Relaxed structures from a DFT study of the ligand transfer F* + BCl3 → Cl* + BFCl2, which hands Cl to a top Al atom (originally bonded to 4 F and 2 O) on amorphous AlOF

They can include metastable forms and reference structures, such as a clean host or a free molecule. Learned potentials proposed many of the starting structures, and made any amorphous part.

A slab (Al36BCl3F36O36), relaxed in r2SCAN+rVV10 with the first 50 atoms held:
112
Lattice="11.8 0 0 0 11.8 0 0 0 25" pbc="T T F"
F 10.697 7.894 6
F 9.956 0.698 6.312
F 0.081 10.541 6.388
F 7.578 2.884 6.626
F 10.168 3.12 6.922
Al 11.182 9.065 7.038
F 0.736 4.896 7.112
F 4.406 11.67 7.09
F 0.494 1.266 7.216
F 5.581 4.692 7.21
Al 8.903 1.732 7.39
Al 10.992 11.716 7.613
F 3.149 5.864 7.743
O 7.801 0.434 7.751
O 10.007 10.14 7.834
Al 11.315 3.894 7.93
F 7.989 8.231 7.868
F 2.638 10.022 7.952
Al 6.657 3.512 8.078
O 0.449 8.503 8.326
O 5.63 2.116 8.474
Al 1.987 4.706 8.517
Al 3.735 11.307 8.586
O 10.121 1.186 8.706
Al 4.669 5.369 8.722
Al 6.506 0.613 8.793
F 8.25 3.054 8.789
O 0.904 3.211 8.783
F 10.396 4.955 8.819
Al 1.187 1.349 8.881
O 0.516 11.398 8.9
O 2.969 1.115 9.017
O 3.532 3.892 8.958
O 5.281 7.063 9.12
Al 8.951 9.459 9.069
Al 6.886 7.761 9.151
Al 1.305 9.852 9.228
F 1.041 6.029 9.378
O 5.343 11.234 9.398
Al 4.187 2.355 9.492
O 6.14 4.533 9.494
Al 11.675 7.544 9.806
O 9.956 8.141 9.762
O 7.263 9.385 9.835
O 7.86 6.577 10.014
F 2.766 10.49 10.148
Al 9.255 0.782 10.188
F 3.42 5.972 10.242
F 9.342 10.8 10.253
O 7.462 0.971 10.381
F 0.827 1.405 10.607
O 0.745 8.877 10.718
Al 5.943 10.303 10.815
Al 6.98 5.277 10.903
Al 4.46 7.233 10.879
O 4.903 8.924 10.999
O 4.939 2.052 11.087
Al 9.267 7.058 11.07
O 10.986 6.378 11.171
Al 6.69 2.131 11.51
O 10.059 1.232 11.604
F 2.42 3.416 11.624
F 0 3.463 11.629
O 7.471 3.7 11.686
O 5.627 6.137 11.694
O 4.72 11.175 11.988
Al 1.136 2.135 12.146
O 3.174 7.847 12.15
F 2.658 1.067 12.195
Al 11.557 5.096 12.206
Al 3.746 9.644 12.242
O 8.281 5.944 12.362
O 9.173 8.244 12.409
Al 0.651 9.378 12.391
F 6.976 9.977 12.36
Al 4.531 1.056 12.637
O 2.115 10.266 12.823
Al 10.594 0.251 12.879
O 10.973 10.237 12.871
O 1.295 5.373 12.979
O 6.355 1.302 13.056
F 10.191 4.476 13.092
O 0.446 0.81 13.184
Al 8.29 4.323 13.226
Al 2.34 6.776 13.24
Al 2.78 4.087 13.297
O 3.73 5.559 13.308
F 0.829 7.914 13.344
Al 9.266 9.782 13.314
F 4.056 2.83 13.452
Al 5.425 6.054 13.473
O 8.996 11.566 13.625
Al 8.19 7.321 13.662
F 1.518 2.92 13.76
O 6.39 7.517 13.798
F 4.67 9.372 13.841
Al 1.912 11.723 13.838
F 8.465 2.757 13.927
F 6.516 4.739 13.905
Al 6.459 9.323 14.006
F 3.608 0.415 14.172
Al 7.533 0.677 14.243
O 8.188 9.012 14.481
F 6.492 10.976 14.636
F 2.64 7.129 15.016
Cl 8.89 5.902 15.194
F 1.38 11.229 15.324
F 4.768 6.301 15.456
F 7.636 1.169 15.808
Cl 2.737 4.554 15.871
B 3.455 6.284 15.977
Cl 3.346 6.998 17.59

A slab (Al36BCl3F36O36), relaxed in r2SCAN+rVV10 with the first 50 atoms held:
112
Lattice="11.8 0 0 0 11.8 0 0 0 25" pbc="T T F"
F 10.697 7.894 6
F 9.956 0.698 6.312
F 0.081 10.541 6.388
F 7.578 2.884 6.626
F 10.168 3.12 6.922
Al 11.182 9.065 7.038
F 0.736 4.896 7.112
F 4.406 11.67 7.09
F 0.494 1.266 7.216
F 5.581 4.692 7.21
Al 8.903 1.732 7.39
Al 10.992 11.716 7.613
F 3.149 5.864 7.743
O 7.801 0.434 7.751
O 10.007 10.14 7.834
Al 11.315 3.894 7.93
F 7.989 8.231 7.868
F 2.638 10.022 7.952
Al 6.657 3.512 8.078
O 0.449 8.503 8.326
O 5.63 2.116 8.474
Al 1.987 4.706 8.517
Al 3.735 11.307 8.586
O 10.121 1.186 8.706
Al 4.669 5.369 8.722
Al 6.506 0.613 8.793
F 8.25 3.054 8.789
O 0.904 3.211 8.783
F 10.396 4.955 8.819
Al 1.187 1.349 8.881
O 0.516 11.398 8.9
O 2.969 1.115 9.017
O 3.532 3.892 8.958
O 5.281 7.063 9.12
Al 8.951 9.459 9.069
Al 6.886 7.761 9.151
Al 1.305 9.852 9.228
F 1.041 6.029 9.378
O 5.343 11.234 9.398
Al 4.187 2.355 9.492
O 6.14 4.533 9.494
Al 11.675 7.544 9.806
O 9.956 8.141 9.762
O 7.263 9.385 9.835
O 7.86 6.577 10.014
F 2.766 10.49 10.148
Al 9.255 0.782 10.188
F 3.42 5.972 10.242
F 9.342 10.8 10.253
O 7.462 0.971 10.381
F 0.775 1.44 10.581
O 0.729 8.899 10.715
Al 5.919 10.287 10.81
Al 6.981 5.274 10.891
Al 4.427 7.232 10.89
O 4.868 8.916 10.988
O 4.974 2.061 11.054
Al 9.278 7.054 11.067
O 10.988 6.367 11.165
Al 6.703 2.143 11.492
F 2.461 3.488 11.497
O 10.04 1.217 11.643
F 0.057 3.48 11.69
O 7.487 3.706 11.677
O 5.578 6.084 11.684
F 2.74 1.143 11.988
O 4.711 11.158 11.992
Al 1.212 2.128 12.109
Al 11.62 5.131 12.226
O 3.215 7.786 12.224
Al 3.737 9.607 12.277
O 8.246 5.954 12.365
O 9.187 8.223 12.42
Al 0.616 9.386 12.397
F 6.905 9.905 12.375
Al 4.492 1.063 12.555
O 2.112 10.231 12.848
Al 10.594 0.338 13.015
O 6.318 1.309 13.041
O 1.396 5.414 12.953
O 10.983 10.282 12.959
O 0.558 0.792 13.108
Al 2.836 4.164 13.113
F 10.204 4.507 13.075
Al 8.305 4.336 13.216
F 0.692 7.881 13.243
F 4.104 2.908 13.338
Al 9.289 9.758 13.315
Al 5.437 6.018 13.429
Al 2.354 6.868 13.476
O 8.884 11.497 13.486
F 1.654 2.97 13.705
O 3.768 5.551 13.672
Al 8.179 7.307 13.674
F 8.368 2.78 13.946
F 6.52 4.728 13.913
O 6.35 7.461 13.88
F 4.674 9.39 13.873
Al 1.876 11.655 13.893
Al 6.436 9.287 14.027
F 3.529 0.493 14.093
Al 7.493 0.571 14.092
O 8.16 8.989 14.465
F 6.48 10.986 14.67
F 2.485 7.473 15.016
Cl 8.901 5.885 15.193
Cl 10.617 1.415 15.263
F 1.396 11.218 15.402
F 7.914 1.056 15.732
B 9.268 0.847 16.498
Cl 9.4 10.895 16.848
F 9.218 1.692 17.515

A slab (Al36ClF35O36), relaxed in r2SCAN+rVV10 with the first 50 atoms held:
108
Lattice="11.8 0 0 0 11.8 0 0 0 25" pbc="T T F"
F 10.697 7.894 6
F 9.956 0.698 6.312
F 0.081 10.541 6.388
F 7.578 2.884 6.626
F 10.168 3.12 6.922
Al 11.182 9.065 7.038
F 0.736 4.896 7.112
F 4.406 11.67 7.09
F 0.494 1.266 7.216
F 5.581 4.692 7.21
Al 8.903 1.732 7.39
Al 10.992 11.716 7.613
F 3.149 5.864 7.743
O 7.801 0.434 7.751
O 10.007 10.14 7.834
Al 11.315 3.894 7.93
F 7.989 8.231 7.868
F 2.638 10.022 7.952
Al 6.657 3.512 8.078
O 0.449 8.503 8.326
O 5.63 2.116 8.474
Al 1.987 4.706 8.517
Al 3.735 11.307 8.586
O 10.121 1.186 8.706
Al 4.669 5.369 8.722
Al 6.506 0.613 8.793
F 8.25 3.054 8.789
O 0.904 3.211 8.783
F 10.396 4.955 8.819
Al 1.187 1.349 8.881
O 0.516 11.398 8.9
O 2.969 1.115 9.017
O 3.532 3.892 8.958
O 5.281 7.063 9.12
Al 8.951 9.459 9.069
Al 6.886 7.761 9.151
Al 1.305 9.852 9.228
F 1.041 6.029 9.378
O 5.343 11.234 9.398
Al 4.187 2.355 9.492
O 6.14 4.533 9.494
Al 11.675 7.544 9.806
O 9.956 8.141 9.762
O 7.263 9.385 9.835
O 7.86 6.577 10.014
F 2.766 10.49 10.148
Al 9.255 0.782 10.188
F 3.42 5.972 10.242
F 9.342 10.8 10.253
O 7.462 0.971 10.381
F 0.818 1.428 10.611
O 0.749 8.886 10.707
Al 5.929 10.295 10.818
Al 6.988 5.268 10.893
Al 4.435 7.233 10.894
O 4.888 8.916 11.004
O 4.96 2.045 11.073
Al 9.277 7.06 11.072
O 10.998 6.385 11.164
Al 6.706 2.131 11.513
F 2.47 3.441 11.52
O 10.06 1.239 11.604
F 0.058 3.501 11.679
O 7.49 3.702 11.684
O 5.588 6.084 11.687
O 4.716 11.16 11.998
F 2.681 1.097 12.148
Al 1.174 2.15 12.15
Al 11.647 5.16 12.223
O 3.214 7.795 12.22
Al 3.747 9.613 12.284
O 8.268 5.954 12.366
O 9.179 8.24 12.418
Al 0.642 9.367 12.386
F 6.956 9.939 12.373
Al 4.536 1.052 12.614
O 2.109 10.256 12.839
Al 10.606 0.271 12.884
O 1.432 5.418 12.934
O 10.978 10.263 12.863
O 6.365 1.296 13.053
Al 2.862 4.158 13.121
F 10.255 4.563 13.098
O 0.466 0.851 13.202
Al 8.34 4.333 13.215
F 0.702 7.88 13.254
Al 9.279 9.784 13.316
F 4.114 2.893 13.366
Al 5.473 6.016 13.436
Al 2.385 6.864 13.478
O 8.999 11.564 13.627
F 1.652 2.996 13.731
O 3.798 5.549 13.671
Al 8.202 7.317 13.684
F 8.544 2.783 13.91
F 6.558 4.725 13.919
O 6.377 7.472 13.876
F 4.686 9.378 13.863
Al 1.902 11.71 13.862
Al 6.456 9.305 14.029
F 3.589 0.457 14.152
Al 7.527 0.648 14.241
O 8.186 9.007 14.48
F 6.5 10.966 14.653
F 2.502 7.466 15.019
Cl 8.922 5.912 15.205
F 1.368 11.265 15.356
F 7.633 1.201 15.785
